[TASK] FeNbAs (F4̄3m): mean electron effective mass = 0.31 electron masses
[AM05+U] Zn₂CdS₃ (I4̄m2), +2.25% (001) biaxial strain, out-of-plane dimension fixed: mean electron effective mass = 0.16 electron masses
[LAK] PbSnMg₂PAs₃ (P1): mean electron effective mass = 0.09 electron masses
[DFT (PBEsol)] CdZnGeSe₄ (I4̄): mean electron effective mass = 0.16 electron masses